RPBE on rescaled rev-vdW-DF2 geometries run on Cl in place of one Mo atom 5.0 Å below the Si-terminated tetragonal MoSi2(112) surface, Cl relaxes off the site (remark: the same calculation in rev-vdW-DF2 missed its lab check on pure metals) finished: substitution energy ΔE_sub (Cl source: HCl gas minus 0.5 H2, Mo sink: solid Mo) = 7.05 eV